Computed values

substitutional Nb on one Si site 3.2 Å below the Si-terminated Mo₃Si(110) surface by BEEF-vdW on rescaled rev-vdW-DF2 geometries (remark: the same calculation in rev-vdW-DF2 missed its lab check on pure metals) => substitution energy E_sub (Nb on the Si site, elemental solid reference states) 1.95 eV
Sb_Mo defect 4.6 Å below the Mo(100) surface by r2SCAN+rVV10 on rescaled rev-vdW-DF2 geometries (remark: the same calculation in rev-vdW-DF2 missed its lab check on pure metals) => substitution energy of Sb for Mo (Sb referenced to gas-phase SbH₃ minus 3/2 H₂, Mo to solid Mo) -0.32 eV